Within r2SCAN meta-GGA, LiTaS3 (Cmcm) is found to have a volumetric mass density of 5.48 g/cm^3 and a cohesive energy of 4.88 eV atom⁻¹.

Within r2SCAN meta-GGA, Zr4Sb2H (I4mm) is found to have a total magnetic moment per atom of 0.00 μB/atom.

Cs2V4O11 (Pmm2) was studied in r2SCAN+rVV10, where its compression modulus equals 37 GPa.

palmierite-type barium orthovanadate was studied in r2SCANh, where its calculated Eg (direct) equals 5.31 eV and its volumetric mass density equals 5.19 g/cm^3. In the lab, Ba3V2O8 (R-3m) shows an optical gap of 4.0 eV (rhombohedral, fundamental absorption boundary, optical absorption) and a density of 5.14 g/cm³ (hexagonal, 298 K).

Ni2Te2BrCl (Pmm2) was studied in r2SCAN+rVV10, where its cell volume per atom equals 22.4 Å³ per atom.

Within GGA-PBE, Ba2TmNbO6 (I4/m) is found to have a heat of formation of -3.13 eV atom⁻¹.

Within HSE06 hybrid DFT, rubidium lead trichloride (Amm2) is found to have a calculated Eg (direct) of 3.60 eV.

Within r2SCAN+rVV10, TiP2O6 (R-3) is found to have a volumetric mass density of 2.96 g/cm^3, a formation energy with respect to competing phases of 37 meV/atom and a cohesive energy of 5.85 eV atom⁻¹.

Within HSE06 hybrid DFT, BaCO3 (Fm-3m) is found to have a calculated band gap Eg of 5.88 eV.

L21 Ni2FeGa was studied in r2SCAN meta-GGA, where its total magnetic moment per atom equals 0.94 μB/atom. In the lab, Ni2FeGa (orthorhombic martensite) shows a saturation moment per atom of 0.792 μB (5 K).

Within r2SCAN meta-GGA, Li4CuCl5 (P2/m) is found to have a calculated band gap Eg of 2.95 eV.

Cs2Ac3SbTe4 (R-3m) was studied in r2SCAN+rVV10, where its cell volume per atom equals 44.2 Å³ per atom.

RbPdCrF6 (F-43m) (element: Pd) was studied in r2SCAN+U+V (U and V by linear response), where its band gap calculated with r²SCAN+U+V equals 4.90 eV.

Within GGA-PBE, OsBi2Sb2Br2 (I4/m) is found to have a volumetric mass density of 6.80 g/cm^3, a formation energy with respect to competing phases of 66 meV/atom and a cohesive energy of 3.32 eV atom⁻¹.

KNb(BO3)2 (R-3) was studied in r2SCAN+rVV10, where its volumetric mass density equals 3.39 g/cm^3 and its cohesive energy equals 6.45 eV atom⁻¹.

Within r2SCAN+U+rVV10, LiMnRuBr6 (C2) is found to have a heat of formation of -0.98 eV atom⁻¹.

Within r2SCAN+U, RaBaFe4O8 (P-31m) is found to have a cell volume per atom of 16.0 Å³ per atom.

Within r2SCAN meta-GGA, Zr5Ir3 (P6_3/mcm) is found to have a heat of formation of -0.82 eV atom⁻¹.

Within r2SCAN+rVV10, beryllium diphosphate (C2) is found to have a Debye velocity vD of 4.90 km/s, a maximum speed of sound in any direction of 9.35 km/s, a slowest speed of sound in any crystal direction of 3.63 km/s, a longitudinal acoustic impedance of the polycrystalline aggregate of 17.9 MRayl and a Cahill–Watson–Pohl κL,min at T = 300 K of 1.37 W/(m K).

Ta2W2C3 (R-3m) was studied in r2SCAN meta-GGA, where its volumetric mass density equals 15.45 g/cm^3, its formation energy with respect to competing phases equals 71 meV/atom, its cohesive energy equals 8.19 eV atom⁻¹ and its DOS at EF equals 0.31 per eV per atom.

3R-calcium disilicide was studied in r2SCAN+rVV10, where its volumetric mass density equals 2.39 g/cm^3, its formation energy with respect to competing phases equals -13 meV/atom, its cohesive energy equals 4.39 eV atom⁻¹ and its DOS at EF equals 0.22 per eV per atom. In experiments on CaSi2 (C12, R-3m), the density is 2.5 g/cm³.

Within r2SCAN meta-GGA, CdB6O10 (C2) is found to have a total magnetic moment per atom of 0.00 μB/atom.

Pr2(CN2)3 (C2/m) was studied in r2SCAN meta-GGA, where its volumetric mass density equals 4.19 g/cm^3 and its formation energy with respect to competing phases equals -322 meV/atom.

LaTiO3 (R-3c) was studied in r2SCAN+U, where its volumetric mass density equals 6.22 g/cm^3 and its formation energy with respect to competing phases equals 11 meV/atom.

Within r2SCAN meta-GGA, Ag3Hf2F14 (C2/m) is found to have a heat of formation of -2.74 eV atom⁻¹.

CsTaO2Cl2 (P-62m) was studied in r2SCAN+rVV10, where its volumetric mass density equals 5.17 g/cm^3, its formation energy with respect to competing phases equals -20 meV/atom and its cohesive energy equals 5.53 eV atom⁻¹.

Cs2NaInH6 (P-3m1) was studied in r2SCAN meta-GGA, where its volumetric mass density equals 3.83 g/cm^3, its formation energy with respect to competing phases equals 7 meV/atom and its cohesive energy equals 2.09 eV atom⁻¹.

mercurous perrhenate (R-3m) was studied in r2SCAN+rVV10, where its cell volume per atom equals 18.6 Å³ per atom.

Within r2SCAN+rVV10, PbCd2O4 (Pbam) is found to have a total magnetic moment per atom of 0.00 μB/atom.

VPSe3 (R-3) was studied in HSE06+D3, where its heat of formation equals -0.71 eV atom⁻¹.

NbRhGe (Pnma) was studied in r2SCAN meta-GGA, where its volumetric mass density equals 9.66 g/cm^3, its formation energy with respect to competing phases equals -114 meV/atom, its cohesive energy equals 5.92 eV atom⁻¹ and its DOS at EF equals 0.20 per eV per atom.

Within PBE against the same structure, Ti2WAl (Fm-3m) (compare: structure) is found to have a GGA-PBE energy difference, this structure minus the lower one in the trial report of 32 meV/atom.